With r2SCAN, we obtain for Mn2Fe3Ga3 (Cm) a bulk modulus B_0 of 119 GPa.
Calculations on MoWZr (Imma, No. 74) with r2SCAN yield a bulk modulus B_0 of 210 GPa.